Computed values

monoclinic MnCo2Se6 (C2/m) / HSE06 / total magnetic moment per atom: 0.29 Bohr magnetons per atom